DFT results

* BaCdBiH in P3m1: r²SCAN electron effective mass 0.07 electron masses
* GaInAsSb in #9: HSE06 calculated band gap 0.5 eV
* Hf₂O in #136: r²SCAN density 13.39 g/cm³, mean distance to the nearest neighbour 2.174 Å, lattice constant a 5.327 Å, lattice constant c 3.259 Å, mean distance from the Hf site to its 3 nearest neighbours 2.244 Å
* KSnH in Ama2: r²SCAN (remark: without LO-TO splitting) highest zone-center phonon 1529 cm⁻¹
* YAcRb₂Te₂S₂ in #10: PBEsol formation energy -1.6 eV per atom
* Al₃Ga₂InAs₆ in #25: AM05 (remark: doubtful: it includes the strain energy of another functional's geometry) formation energy -0.3 eV per atom
* AgTiF₆ in #2, +0.5% biaxial strain in the (001) plane: HISS magnetic moment 0.1 μB per atom
* Pb2In2O5 in P4/mmm, on the lattice of Ba2In2O5: HSE06 lowest optical phonon at the zone centre (negative if imaginary) -160.4 cm⁻¹
* Lu2AgSn in Fm-3m: PBEsol density of states within about 0.2 eV of the Fermi level 0.968 states/eV per atom, mean Fermi velocity 3.061 10⁵ m/s, shear modulus (Hill average) 21.04 GPa, Young's modulus (Hill average) 57.88 GPa, elastic constant C11 86.13 GPa, elastic constant C12 73.34 GPa
* In₃P₂As in #186: TM (remark: doubtful: it includes the strain energy of another functional's geometry) formation energy -0.2 eV per atom
* SnCaSe₂ in #166: PBEsol lowest optical phonon at the zone centre (negative if imaginary) 66.75 cm⁻¹
* Mn₂MgO₃ in #71, on the lattice of MgCu2O3: LDA density of states within about 0.4 eV of the Fermi level 0.296 states/eV per atom, spin polarisation near the Fermi level -4.18 %, largest spin moment on one atom 4.478 μB